DFT results

La2Lu5Pd4 (I4/mmm)
functional: r2SCAN
remark: the magnetic order is undecided
highest magnetic moment on any atom: 0.10 Bohr magnetons
μ0M: 0.03 T
modulus of the electron spin polarization P(EF): 5 %
min(E_non-FM) − EFM: 2 meV per magnetic atom

Ga8Ge2O15 (C2/m), (10-1) surface
functional: r2SCAN
ionisation energy: 5.88 eV

O6RuTa2(110) slab (P42/mnm)
functional: r2SCAN
E_vac − EF: 5.47 eV

O2PbPt (Imma)
functional: r2SCAN
cell volume per atom: 15.4 Å³ per atom

Nd3Ni2O14Sb3 (C2)
functional: r2SCAN+U
incompressibility: 171 GPa

FePd3 (I4/mmm)
functional: r2SCAN
shear modulus G: 61 GPa
Young's modulus of elasticity: 166 GPa

HgK2O4Ti (Pnma)
functional: HSE06+D3
ΔHf: -1.89 eV atom⁻¹

Al6O12W (R-3)
functional: HSE06
calculated minimum direct band gap: 4.56 eV
calculated Eg^SOC: 4.24 eV
mass density: 5.31 g/cm^3
formation energy ΔEcp relative to the most competing phases: 46 meV/atom